DFT results

* AlCoCu6 (R-3m, #166), (11-20) surface plane, 4.0 Å thick film: PBEsol electronic DOS in a window of about ±0.2 eV centered on the Fermi energy 0.728 states/eV per atom, near-E_F spin polarization -50.41 %, largest atomic spin magnetic moment 1.502 Bohr magnetons
* L12 InNi3: optB86b-vdW electronic DOS in a window of about ±0.4 eV centered on the Fermi energy 1.149 states/eV per atom, near-E_F spin polarization -24.48 %, largest atomic spin magnetic moment 0.224 Bohr magnetons
* BiC2SnY4 (P-6m2, #187), neutral yttrium vacancy (site 1 of 2), 32-atom supercell: r2SCAN electronic DOS in a window of about ±0.4 eV centered on the Fermi energy 0.411 states/eV per atom
* tungsten trioxide (Pm-3m, #221), rhenium dopant on a tungsten site, Re doping level: 11.1%: PBE0 calculated energy of the lowest unoccupied state relative to the highest occupied state 0.000 eV
* Ca2MgO3 (Immm), (100) surface, 9.7 Å film: MS-PBEl ionization potential (IP) 3.65 eV
* ordered Cs1.5Rb0.5AgP0.5As0.5 (Pm, #6): r2SCAN (remark: doubtful) electron effective mass 0.45 m_0
* AlIrLiTa (F-43m, #216): PET-MAD-S 1.6 (machine-learned potential) B_0 185 GPa
* Sc3Te4 (Cmmm), La substituting for Sc (site 1 of 2), 1 in 12: MS-PBEl (remark: doubtful: it includes the strain energy of another functional's geometry) substitutional energy -0.26 eV
* As3BGa2 (I-4m2, #119), (100) surface plane, 3.8 Å thick film: r2SCAN+D3(BJ) surface energy 0.72 J/m2
* In2Pd9Y (P4/mmm, #123), neutral yttrium antisite on the indium site, 24-atom supercell: HSE06 electronic DOS in a window of about ±0.4 eV centered on the Fermi energy 0.348 states/eV per atom
* Cs4KLiFe2F12 (R-3m): r2SCAN calculated widest band gap in the vicinity of the Fermi level 2.816 eV, calculated energy of the lowest unoccupied state relative to the highest occupied state 2.816 eV
* AuBiO2 (C2/m, #12), neutral bismuth antisite on the gold site (site 2 of 2), 32-atom supercell: r2SCAN+D3(BJ)-ATM (remark: doubtful: differences from other cells or methods may come from unequal k-meshes, smearings or other settings) largest atomic spin magnetic moment 0.356 Bohr magnetons